Simulation summary

Formula & Case & Functional & Remark & Result \\
\hline
Hf(MeCp)2Me(OMe) adsorbed on amorphous Al2O3 with 7.2 OH per nm² & not dissociated, surface concentration 0.45E14 cm-2 & r2SCAN+rVV10 & one small patch, and a learned potential made the glass; the surface is metastable, as it has a lower form; a bond of the surface opens & shortest bond from adsorbate Hf to surface O 2.22 Å; shortest bond from adsorbate O to surface Al 1.87 Å; maximum adsorption-induced Hf–O bond length change 0.290 Å; maximum adsorption-induced Hf–C bond length change 0.045 Å; maximum adsorption-induced C–O bond length change 0.024 Å \\
Hf(OiPr)4 adsorbed on dried amorphous SiO2, with strained, exposed Si and 1.4 free OH per nm² & not dissociated, surface concentration 0.34E14 cm-2 & r2SCAN+rVV10 & one small patch, and a learned potential made the glass; the surface is metastable, as it has a lower form; at best metastable, as a reacted form is lower in r2SCAN+rVV10 & shortest bond from adsorbate Hf to surface O 2.08 Å; shortest bond from adsorbate O to surface Si 1.75 Å; maximum adsorption-induced Hf–O bond length change 0.245 Å; maximum adsorption-induced C–O bond length change 0.066 Å \\
HfBr$_{4}$ on the 0.5 ML threefold-O (2×1) precovered W(110) surface & not dissociated, surface concentration 0.88E14 cm-2 & vdW-DF2 & partly dissociated, with a bond stretched by over 18% & shortest bond from adsorbate Hf to surface O 2.12 Å \\
Hf(OtBu)4 adsorbed on Ru(0001), with a quarter layer of O in hcp hollows (2×2) & not dissociated, surface concentration 0.57E14 cm-2 & rev-vdW-DF2 & a bond of the surface opens & shortest bond from adsorbate Hf to surface O 2.20 Å \\